Formula & Symmetry & Case & Method & Remark & Result & expt. \\
\hline
KAgC$_2$ & P4/mmm & - & LDA & - & E$_f$ 0.5 eV atom⁻¹ & - \\
TiMoP$_2$ & P$\bar{3}$m1 & - & PBEsol+SOC & - & N(E) within ~0.2 eV of E$_F$ 0.450 states/eV per atom; average v$_F$ 3.135 10⁵ m/s & - \\
YPO$_2$S & P3m1 & - & r2SCAN & doubtful & electron band mass 0.99 mₑ & - \\
Cu$_3$AuSn$_2$ & P$\bar{3}$m1 & - & MS0 & - & calculated band-gap energy 0.0 eV & - \\
CaPtAl & P$\bar{6}$2m & - & PBEsol & without LO-TO splitting & maximum zone-center phonon frequency (no LO-TO splitting) 337 cm-1 & - \\
MgMn2P2 & P-3m1 & - & r2SCAN & doubtful & bulk modulus B$_0$ 68 GPa & - \\
CuTeF$_6$ & Fm$\bar{3}$m & - & r2SCAN-L & - & N(E) within ~0.2 eV of E$_F$ 0.216 states/eV per atom & - \\
ScTl$_2$InCl$_6$ & R3 & +3% uniaxial strain along [1-100] & PBEsol & - & calculated band-gap energy 2.6 eV & - \\
MgCN$_2$ & P6$_3$/mmc & - & PBEsol & - & V/N 11 A^3/atom & - \\
HfTiInAl & P4mm & - & r2SCAN & - & E$_f$ -0.3 eV atom⁻¹ & - \\
TiSn$_2$Se$_6$ & R$\bar{3}$ & - & LDA & - & E$_f$ -0.5 eV atom⁻¹ & - \\
Pb$_4$Se$_3$S & Cm & - & PBEsol & - & E$_f$ -0.3 eV atom⁻¹ & - \\
PbSn4SeTe4 & I4mm & - & LDA & - & V/N 30 A^3/atom & - \\
Sr$_2$FeO$_2$F$_2$ & I4/mmm & - & HSE06 & - & lowest zone-center optical phonon frequency (negative if imaginary) 118.8 cm-1 & - \\
Li$_3$SbSe$_2$Te$_2$ & Cmm2 & - & GAM & - & E$_f$ -0.5 eV atom⁻¹ & - \\
NbV$_3$Pt$_6$Zn$_2$ & I4mm & - & r2SCAN & - & E$_f$ -0.6 eV atom⁻¹ & - \\
SbAsN$_6$ & R3 & +1% uniaxial strain along [11-20] & PBEsol & - & V/N 12 A^3/atom & - \\
TiNbAlC & P6$_3$mc & - & PBEsol & - & V/N 14 A^3/atom & - \\
2H-WSe2 & P63/mmc & +3% uniaxial strain along [11-20] & r2SCAN+D3(BJ) & - & strain energy 10.12 meV atom⁻¹; tension-positive uniaxial stress 5.134 GPa & - \\
CoIn$_4$ & Ccce & on the lattice of CoSn4 & r2SCAN & doubtful & N(E) within ~0.4 eV of E$_F$ 0.611 states/eV per atom; DOS spin polarization near E$_F$ -33.23 %; maximum local spin moment 1.175 Bohr magnetons & - \\
Pb$_3$ZnSTe$_3$ & R3m & - & PBEsol & - & E$_f$ -0.2 eV atom⁻¹ & - \\
KCaBiI$_6$ & P312 & +1.6% biaxial strain in the (0001) plane & MACE-MPA-0 (machine-learned potential) & - & strain energy 1.579 meV atom⁻¹; mean biaxial stress (tension positive) 0.319 GPa & - \\
metacinnabar (HgS) & - & - & PBEsol & - & mass per unit volume 7.617 g cm⁻³; mean nearest-neighbour distance 2.544 Å; unit-cell parameter a 5.876 Å; average of the 4 shortest interatomic distances from the Hg site 2.544 Å & density = 7.7 g/cm³ (black, cubic, 298 K), a = 5.84 Å (β, zincblende, 298 K) \\
CsLuS$_2$ & P6$_3$/mmc & - & rMS-RPBEl & - & E$_f$ -1.7 eV atom⁻¹ & - \\
SnNbGe2 & Pmc21 & - & r2SCAN & - & N(E) within ~0.2 eV of E$_F$ 0.254 states/eV per atom & - \\
Au$_2$AgZn & P4/mmm & at 8 GPa & r2SCAN & - & V/N 16 A^3/atom & - \\
AcRhH$_6$ & R$\bar{3}$m & -3% biaxial strain in the (0001) plane & HSE06 & - & calculated E$_g$^dir 3.268 eV; strain energy 8.655 meV atom⁻¹; mean biaxial stress (tension positive) -4.767 GPa & - \\
CsRbLi$_3$Br$_5$ & Cm & - & BEEF-vdW & - & directional harmonic mean hole mass ⟨1/m$_h$*⟩⁻¹ 1.506 mₑ & - \\
SrAgBi & P6$_3$/mmc & - & MACE-MPA-0+D3(BJ) (machine-learned potential) & without LO-TO splitting & maximum zone-center phonon frequency (no LO-TO splitting) 134 cm-1 & - \\
Y$_2$BiSbTe$_6$ & Pm & - & r2SCAN & - & lowest zone-center optical phonon frequency (negative if imaginary) 39.94 cm-1 & - \\
CaCo$_2$O$_6$ & P$\bar{3}$1m & +2.25% uniaxial strain along [11-20] & PBEsol & - & N(E) within ~0.2 eV of E$_F$ 0.546 states/eV per atom; DOS spin polarization near E$_F$ -93.48 %; maximum local spin moment 1.121 Bohr magnetons; strain energy 2.843 meV atom⁻¹; tension-positive uniaxial stress 3.733 GPa & - \\
RhCu$_2$In & Cmmm & - & r2SCAN+D3(BJ)-ATM & - & V/N 14 A^3/atom & - \\